## NbSTe (P-6m2, No. 187)
rev-vdW-DF2 results
D(E) averaged from about 0.2 eV below to about 0.2 eV above EF: 1.199 states/eV per atom

## SnMgO2 (Pm)
MACE-MPA-0 (machine-learned potential) results
mean atomic volume: 16.8 Å3/atom

## Al2CS (R3m, No. 160), -1% uniaxial deformation along [1-100]
PET-OMAD-S (machine-learned potential) results
lowest Γ-point phonon frequency excluding acoustic modes (imaginary reported as negative): 135.1 cm^-1

## Dy3Co8Sn4 (P6_3mc, No. 186)
GGA-PBE results
unit cell dimension a: 8.898 Å
lattice parameter c: 7.438 Å

## BiTeCl (P6_3mc, No. 186), under biaxial strain of +1.5% in the (0001) plane
PET-OMat-S+D3(BJ) (machine-learned potential) results
total energy per atom referenced to zero strain: 2.595 meV/atom
⟨σ∥⟩ (tension positive): 0.813 GPa

## SrPbTi2O6 (I-42m, No. 121), external pressure of 8 GPa
GGA-PBEsol results
calculated smallest valence-to-conduction band gap at the same k-point: 1.895 eV

## ordered Zr0.5Ti0.5N (P2/m, No. 10), uniaxial ε_[001] = +2.4%, ε⊥ = 0
DFT-LDA results
D(E) averaged from about 0.4 eV below to about 0.4 eV above EF: 0.382 states/eV per atom

## GeSn2N4 (Pm, No. 6), external pressure of 4 GPa
GGA-PBEsol results
longest Sn bond length in the first coordination shell: 2.119 Å
volumetric strain: -3.984 %